Calculated properties

intermetallic Cu3Rh in P6_3/mmc by MACE-MPA-0 (machine-learned potential) => formation energy 0.0 eV per atom
intermetallic CoPt5Fe2 in I4/mmm by r2SCAN => formation energy -0.3 eV per atom
SnGe2Pb2 in Cm by WC (remark: doubtful: it includes the strain energy of another functional's geometry) => formation energy 0.2 eV per atom
hafnium nickel silicide HfNi2Si2 in I4/mmm by SevenNet-0 (machine-learned potential) => formation energy -0.8 eV per atom
Rb2SF4Br2 in I4/mmm by SevenNet-l3i5 (machine-learned potential) => formation energy -1.7 eV per atom
intermetallic CdZrNi2 in P4/mmm by r2SCAN => formation energy -0.2 eV per atom
lanthanum gallium telluride LaGaTe2 in Pmc2_1 by PBEsol => formation energy -1.1 eV per atom
vanadium copper selenide VCuSe2 in P6_3mc by HSE06 => formation energy -0.6 eV per atom
Sr2AgAs in R-3m by PBEsol+D3(BJ) => formation energy -0.6 eV per atom
barium calcium bismuth fluoride BaCaBiF in P4/nmm by r2SCAN => formation energy -2.2 eV per atom
Pt3Cd in Cmmm by r²SCAN+SOC => formation energy -0.2 eV per atom
mercury tungsten oxide Hg2WO4 in C2/c by HSE06 => formation energy -1.4 eV per atom [expt.: Hg2WO4 (phase not stated): formation enthalpy = -958 kJ/mol (298 K)]
intermetallic ZrPd2Mg in Fm-3m by RPA@r²SCAN => formation energy -0.7 eV per atom
intermetallic TaRuNiCu in I-4m2 by r²SCAN+rVV10 => formation energy -0.2 eV per atom
strontium lead selenide Sr3PbSe4 in Pmmm by PET-OMat-S (machine-learned potential) => formation energy -1.7 eV per atom
Cu2GaBSe4 in I-4 by PBEsol => formation energy -0.3 eV per atom